{"formula": "reduced-density amorphous InGaZnO4 (ρ = 4.75 g cm⁻³)", "case": "O atom (neighbours Zn at 1.90 Å (which has 4 O), Zn at 1.95 Å (4 O), In at 2.08 Å (5 O), Zn at 2.15 Å (3 O); 3.63 Å from the defect) at an O vacancy with one H 4.3 Å away (charge +1; as H on metal; the missing O was bonded to 2 In and 1 Ga; the metals nearest to the vacant site are Ga at 1.9 Å, In at 2.4 Å, In at 2.9 Å, Zn at 3.3 Å and Zn at 4.0 Å)", "xc": "DFT-r2SCAN", "remark": "not checked against measurements; a learned potential made the glass; without the cell's charged background, about 0.2 eV higher per unit of positive charge; with the core hole its sign may differ", "initial-state O 1s binding-energy shift (relative to its element's mean in the defect-free film) [eV]": -0.17, "initial-state O 1s binding-energy shift (relative to the same atom without the defect) [eV]": 0.76}
{"formula": "amorphous In-Ga-Zn oxide (In:Ga:Zn = 3:2:1)", "case": "O atom (bonded to 1 In, 1 Ga and 1 Zn; 3.28 Å from the defect) at an O vacancy holding two H (charge +2; as one H on metal and a hydroxyl; the missing O was bonded to 1 In, 1 Ga and 1 Zn; nearest metals Zn at 1.9 Å, Ga at 1.9 Å, In at 2.3 Å, Ga at 3.3 Å and In at 3.7 Å)", "xc": "DFT-r2SCAN", "remark": "not checked against measurements; a learned potential made the glass; without the cell's charged background, about 0.2 eV higher per unit of positive charge; with the core hole its sign may differ", "initial-state O 1s binding-energy shift (relative to its element's mean in the defect-free film) [eV]": 0.65, "initial-state O 1s binding-energy shift (relative to the same atom without the defect) [eV]": 0.26}
{"formula": "non-crystalline In–Ga–Zn oxide with [In]:[Ga]:[Zn] = 1:4:1", "case": "O atom (bonded to 1 In and 3 Ga; 3.17 Å from the defect) at an O vacancy (charge +2; the missing O was bonded to 1 In, 1 Ga and 1 Zn; nearest metals Zn at 2.2 Å, In at 2.4 Å, Ga at 2.7 Å, Ga at 3.2 Å and Ga at 3.8 Å)", "xc": "DFT-r2SCAN", "remark": "not checked against measurements; a learned potential made the glass; without the cell's charged background, about 0.2 eV higher per unit of positive charge; with the core hole its sign may differ", "initial-state O 1s binding-energy shift (relative to its element's mean in the defect-free film) [eV]": 0.47, "initial-state O 1s binding-energy shift (relative to the same atom without the defect) [eV]": 0.27}
{"formula": "non-crystalline In–Ga–Zn oxide with [In]:[Ga]:[Zn] = 2:1:3", "case": "O atom (neighbours Zn at 1.88 Å (which has 4 O), Zn at 1.90 Å (4 O), In at 2.15 Å (5 O); 3.49 Å from the defect) at an O vacancy holding one H (charge -1; as H on metal; the missing O was bonded to 3 In and 1 Zn; nearest metals In at 2.0 Å, Zn at 2.4 Å, In at 2.4 Å, In at 2.5 Å and Zn at 2.9 Å)", "xc": "DFT-r2SCAN", "remark": "not checked against measurements; a learned potential made the glass; metals trap two of the electrons, and in HSE06 such forms are almost never as stable as charge +1; includes a lasting rearrangement of the glass; without the cell's charged background, about 0.2 eV higher per unit of positive charge; with the core hole its sign may differ", "initial-state O 1s binding-energy shift (relative to its element's mean in the defect-free film) [eV]": -0.38, "initial-state O 1s binding-energy shift (relative to the same atom without the defect) [eV]": -0.68}
{"formula": "amorphous ternary oxide containing indium and gallium in a mole ratio of 1 to 2", "case": "O atom (bonded to 2 In and 2 Ga; 2.55 Å from the defect) at an O vacancy (charge +2; the missing O was bonded to 1 In and 2 Ga; nearest metals Ga at 2.1 Å, Ga at 2.4 Å, Ga at 2.8 Å, In at 3.2 Å and Ga at 3.4 Å)", "xc": "DFT-r2SCAN", "remark": "not checked against measurements; a learned potential made the glass; includes a lasting rearrangement of the glass; without the cell's charged background, about 0.2 eV higher per unit of positive charge; with the core hole its sign may differ", "initial-state O 1s binding-energy shift (relative to its element's mean in the defect-free film) [eV]": 0.14, "initial-state O 1s binding-energy shift (relative to the same atom without the defect) [eV]": 0.35}
{"formula": "amorphous Ga-Zn oxide (Ga:Zn = 1:2)", "case": "O atom (bonded to 2 Ga and 2 Zn; 3.15 Å from the defect) at an O vacancy (charge 0; the missing O was bonded to 2 Ga and 1 Zn; nearest metals Zn at 1.5 Å, Ga at 1.9 Å, Ga at 2.4 Å, Zn at 3.2 Å and Zn at 3.4 Å)", "xc": "DFT-r2SCAN", "remark": "not checked against measurements; a learned potential made the glass; with the core hole its sign may differ", "initial-state O 1s binding-energy shift (relative to its element's mean in the defect-free film) [eV]": -0.35, "initial-state O 1s binding-energy shift (relative to the same atom without the defect) [eV]": -0.19}
{"formula": "amorphous ternary oxide containing indium and zinc in a mole ratio of 1 to 2", "case": "O atom (bonded to 2 In and 2 Zn; 3.81 Å from the defect) at an O vacancy with one H 2.9 Å away (charge -1; as H on metal; the missing O was bonded to 1 In and 3 Zn; the metals nearest to the vacant site are Zn at 1.5 Å, Zn at 1.6 Å, Zn at 1.9 Å, In at 2.7 Å and In at 2.9 Å)", "xc": "DFT-r2SCAN", "remark": "not checked against measurements; a learned potential made the glass; metals trap two of the electrons, and in HSE06 such forms are almost never as stable as charge +1; without the cell's charged background, about 0.2 eV higher per unit of positive charge; with the core hole its sign may differ", "initial-state O 1s binding-energy shift (relative to its element's mean in the defect-free film) [eV]": -0.11, "initial-state O 1s binding-energy shift (relative to the same atom without the defect) [eV]": -0.24}
{"formula": "amorphous ternary oxide containing indium and gallium in a mole ratio of 2 to 1", "case": "O atom (bonded to 2 In and 2 Ga; 3.91 Å from the defect) at interstitial H (charge +1; as a hydroxyl; nearest metals Ga at 2.4 Å, Ga at 2.4 Å, Ga at 2.4 Å, In at 2.8 Å and In at 2.9 Å)", "xc": "DFT-r2SCAN", "remark": "not checked against measurements; a learned potential made the glass; without the cell's charged background, about 0.2 eV higher per unit of positive charge; with the core hole its sign may differ", "initial-state O 1s binding-energy shift (relative to its element's mean in the defect-free film) [eV]": 0.50, "initial-state O 1s binding-energy shift (relative to the same atom without the defect) [eV]": 0.13}
{"formula": "amorphous ternary oxide containing indium and zinc in a mole ratio of 2 to 1", "case": "O atom (bonded to 3 In; 3.34 Å from the defect) at an O vacancy with one H 3.1 Å away (charge -1; as H on metal; the missing O was bonded to 3 In; the metals nearest to the vacant site are In at 1.5 Å, In at 2.1 Å, In at 2.4 Å, Zn at 2.4 Å and In at 3.6 Å)", "xc": "DFT-r2SCAN", "remark": "not checked against measurements; a learned potential made the glass; it may ionize in a larger cell; metals trap two of the electrons, and in HSE06 such forms are almost never as stable as charge +1; includes a lasting rearrangement of the glass; without the cell's charged background, about 0.2 eV higher per unit of positive charge; with the core hole its sign may differ", "initial-state O 1s binding-energy shift (relative to its element's mean in the defect-free film) [eV]": -0.11, "initial-state O 1s binding-energy shift (relative to the same atom without the defect) [eV]": 0.10}
{"formula": "amorphous ternary oxide containing gallium and zinc in a mole ratio of 5 to 1", "case": "O atom (bonded to 1 Ga and 2 Zn; 3.28 Å from the defect) at an O vacancy holding one H (charge +1; as H on metal; the missing O was bonded to 3 Ga and 1 Zn; nearest metals Ga at 1.7 Å, Ga at 2.1 Å, Ga at 2.3 Å, Zn at 2.8 Å and Ga at 3.5 Å)", "xc": "DFT-r2SCAN", "remark": "not checked against measurements; a learned potential made the glass; without the cell's charged background, about 0.2 eV higher per unit of positive charge; with the core hole its sign may differ", "initial-state O 1s binding-energy shift (relative to its element's mean in the defect-free film) [eV]": 0.10, "initial-state O 1s binding-energy shift (relative to the same atom without the defect) [eV]": 0.49}
{"formula": "amorphous ternary oxide containing gallium and zinc in a mole ratio of 1 to 1", "case": "O atom (bonded to 1 Ga and 2 Zn; 3.72 Å from the defect) at interstitial H (charge +1; as a hydroxyl; nearest metals Ga at 2.4 Å, Ga at 2.5 Å, Zn at 2.8 Å, Zn at 2.8 Å and Ga at 3.0 Å)", "xc": "DFT-r2SCAN", "remark": "not checked against measurements; a learned potential made the glass; without the cell's charged background, about 0.2 eV higher per unit of positive charge; with the core hole its sign may differ", "initial-state O 1s binding-energy shift (relative to its element's mean in the defect-free film) [eV]": -0.35, "initial-state O 1s binding-energy shift (relative to the same atom without the defect) [eV]": 0.12}
{"formula": "amorphous In-Ga oxide (In:Ga = 1:5)", "case": "O atom (bonded to 1 In and 2 Ga; 3.23 Å from the defect) at interstitial H (charge -1; as a hydroxyl; nearest metals Ga at 2.6 Å, Ga at 2.6 Å, Ga at 2.8 Å, Ga at 2.8 Å and In at 3.0 Å)", "xc": "DFT-r2SCAN", "remark": "not checked against measurements; a learned potential made the glass; the structure isn't a minimum in HSE06; metals trap two of the electrons, and in HSE06 such forms are almost never as stable as charge +1; includes a lasting rearrangement of the glass; without the cell's charged background, about 0.2 eV higher per unit of positive charge; with the core hole its sign may differ", "initial-state O 1s binding-energy shift (relative to its element's mean in the defect-free film) [eV]": -0.25, "initial-state O 1s binding-energy shift (relative to the same atom without the defect) [eV]": 0.12}
{"formula": "amorphous In-Ga oxide (In:Ga = 1:1)", "case": "O atom (bonded to 2 In and 1 Ga; 2.71 Å from the defect) at an O vacancy holding one H (charge +1; as H on metal; the missing O was bonded to 3 In and 1 Ga; nearest metals In at 2.0 Å, In at 2.1 Å, Ga at 2.4 Å, In at 2.6 Å and In at 3.8 Å)", "xc": "DFT-r2SCAN", "remark": "not checked against measurements; a learned potential made the glass; without the cell's charged background, about 0.2 eV higher per unit of positive charge; with the core hole its sign may differ", "initial-state O 1s binding-energy shift (relative to its element's mean in the defect-free film) [eV]": 0.32, "initial-state O 1s binding-energy shift (relative to the same atom without the defect) [eV]": 0.18}
{"formula": "amorphous In-Ga-Zn oxide (In:Ga:Zn = 2:3:1)", "case": "O atom (bonded to 2 In and 2 Zn; 3.04 Å from the defect) at an O vacancy (charge +2; the missing O was bonded to 1 In and 2 Ga; nearest metals Ga at 2.3 Å, Ga at 2.4 Å, In at 2.6 Å, Zn at 2.8 Å and Ga at 3.1 Å)", "xc": "DFT-r2SCAN", "remark": "not checked against measurements; a learned potential made the glass; includes a lasting rearrangement of the glass; without the cell's charged background, about 0.2 eV higher per unit of positive charge; with the core hole its sign may differ", "initial-state O 1s binding-energy shift (relative to its element's mean in the defect-free film) [eV]": 0.11, "initial-state O 1s binding-energy shift (relative to the same atom without the defect) [eV]": 0.18}
{"formula": "amorphous In-Ga-Zn oxide (In:Ga:Zn = 3:1:1)", "case": "O atom (bonded to 3 In; 3.17 Å from the defect) at interstitial H (charge -1; as a hydroxyl; nearest metals Zn at 2.5 Å, Ga at 2.7 Å, In at 2.7 Å, Zn at 2.7 Å and In at 2.9 Å)", "xc": "DFT-r2SCAN", "remark": "not checked against measurements; a learned potential made the glass; it may ionize in a larger cell; metals trap two of the electrons, and in HSE06 such forms are almost never as stable as charge +1; without the cell's charged background, about 0.2 eV higher per unit of positive charge; with the core hole its sign may differ", "initial-state O 1s binding-energy shift (relative to its element's mean in the defect-free film) [eV]": -0.13, "initial-state O 1s binding-energy shift (relative to the same atom without the defect) [eV]": 0.17}
{"formula": "amorphous Ga-Zn oxide (Ga:Zn = 2:1)", "case": "O atom (bonded to 2 Ga and 1 Zn; 3.87 Å from the defect) at an O vacancy holding one H (charge +1; as H on metal; the missing O was bonded to 2 Ga and 1 Zn; nearest metals Ga at 1.7 Å, Zn at 2.0 Å, Ga at 2.5 Å, Zn at 2.9 Å and Ga at 3.1 Å)", "xc": "DFT-r2SCAN", "remark": "not checked against measurements; a learned potential made the glass; includes a lasting rearrangement of the glass; without the cell's charged background, about 0.2 eV higher per unit of positive charge; with the core hole its sign may differ", "initial-state O 1s binding-energy shift (relative to its element's mean in the defect-free film) [eV]": -0.67, "initial-state O 1s binding-energy shift (relative to the same atom without the defect) [eV]": -0.30}